Computed values

* HgZn2S2Se [P3m1], (11-20) surface, 9.9 Å film: SCAN+rVV10 electron affinity (EA) 4.40 eV
* Cu₂ZnAl₂ [Pmmn], (100) face, 8.1 Å thick: HISS (remark: doubtful: it includes the strain energy of another functional's geometry) surface energy 1.36 J/m2
* YNbN2 [Pnma], neutral N vacancy (next to 2 Nb), 32-atom cell: DFT (r2SCAN) maximum host-atom displacement 0.190 Å
* RuCu₃Al₆ [P3m1], neutral point defect V_{Al} (site 3 of 6), supercell of 30 atoms: DFT (r2SCAN) electronic density of states near the Fermi level (within about 0.4 eV) 0.282 states/eV per atom
* L12-ordered Fe₃Pt: hybrid DFT (HSE06) calculated energy band gap 0.00 eV
* Y₃Cu₂In₃ [P6̄2m], (101̄0) face, 12.9 Å thick: HSE03 calculated energy band gap 0.00 eV
* AgNiO2, (001) film, about 7 Å thick (on the ordered crystal's own axes): hybrid DFT (HSE06) IP 6.03 eV
* In₃SbTe₆ [P2₁/m], point defect Se_{Te} (site 1 of 6), 1/24 substitution: rVV10 ΔE_sub -0.34 eV
* ScTi₂PtN [I4/mcm]: PBEsol+DMFT long-time d-shell moment in the paramagnet (maximum over sites) 0.102 μB, maximum short-time (τ = 0) d-shell moment 1.567 μB, mass enhancement factor 1.163
* MgZnSSe [P6₃mc], (101̄0) face, 6.9 Å thick: DFT-PBEsol electron affinity (EA) 3.80 eV
* HfTi₃Mo₄C₈ [P2/m], neutral point defect V_{C} (site 3 of 3), 32-site supercell, all Δμ = 0 relative to the elemental phases: MACE-MPA-0 (machine-learned potential) E_f -0.70 eV
* Ru₂Rh [P3̄m1], neutral point defect Cᵢ, 54-atom host supercell, Rh-rich regime: SevenNet-0 (machine-learned potential) E_f 0.54 eV
* V₂Ru [I4/mmm]: hybrid DFT (HSE06) electronic density of states near the Fermi level (within about 0.4 eV) 0.558 states/eV per atom
* ZrNbTe₄ [P3̄m1], neutral point defect Hᵢ, 24-site supercell, all Δμ = 0 relative to the elemental phases: DFT (r2SCAN) (remark: doubtful: it includes the strain energy of another functional's geometry) E_f 0.17 eV
* CaAuAl [P31m], neutral point defect V_{Ca}, supercell of 27 atoms: DFT-PBEsol electronic density of states near the Fermi level (within about 0.4 eV) 0.521 states/eV per atom
* NbAl [P4/nmm]: r²SCAN+SOC mean atomic volume 17.3 Å³ per atom
* LiFeO3 [Pnna], (100) surface, 9.5 Å film: hybrid DFT (HSE06) (remark: not the ground state) largest atomic spin magnetic moment 2.579 μB
* Mg₅Sc₆Al [Cmmm], neutral point defect V_{Sc} (next to 2 Al, 6 Mg and 6 Sc), 36-site supercell, all Δμ = 0 relative to the elemental phases: DFT (r2SCAN) E_f 1.85 eV
* MnFe₃ [P6₃/mmc]: MEAM (force field) compression modulus 160 GPa
* SrPtSb [P6̄m2], neutral point defect V_{Sb}, supercell of 24 atoms: DFT (r2SCAN) mean outward relaxation of the nearest neighbours around the defect 0.156 Å, maximum host-atom displacement 0.156 Å
* NbMoS2Se2 [Pm], P substituting for Se (site 4 of 4), 1 in 8: rVV10 ΔE_sub 1.34 eV
* CaLaYAg [P4mm]: hybrid DFT (HSE06) calculated energy band gap 0.00 eV
* NbRhSb [F4̄3m], (110) face, 8.7 Å thick: DFT (r2SCAN) calculated lowest direct band-gap energy E_dir 0.255 eV
* Al₅P₃As₂ [C2], (100) face, 8.8 Å thick: DFT-PBEsol surface energy 1.42 J/m2